Ba2RuInO6 [Fm-3m], Hg substituting for In, 1 in 4 by DFT (LDA) (remark: not the ground state; doubtful: it includes the strain energy of another functional's geometry) -> substitution energy 3.71 eV
ordered In0.25Al0.75P0.75Sb0.25 [R3m, #160], substitutional silicon on the aluminum site (Si_Al) (next to 4 P), site fraction 1/12 by optPBE-vdW -> substitution energy 2.07 eV
Cu3Au-type TiIr3, substitutional tungsten on the iridium site (W_Ir), site fraction 1/24 by BLYP (remark: doubtful: it includes the strain energy of another functional's geometry) -> substitution energy 0.74 eV
Ca2BiS [R-3m, #166], substitutional phosphorus on the sulfur site (P_S), site fraction 1/7 by r2SCAN+D3(BJ)-ATM (remark: doubtful: it includes the strain energy of another functional's geometry) -> substitution energy 1.67 eV